tetragonal Cu3S2 [P-421m], wavelength: 633, thickness: 200 by DFT (PBEsol) → lowest of the three principal plasma energies 2.18 eV, Ep,mid/Ep,max of the three principal plasma energies 1, optical reflectance for 633 nm light 19 %, Q_LSP (−ε′/ε″) at 633 nm 0.00, CIELAB lightness 52, a* value 0.00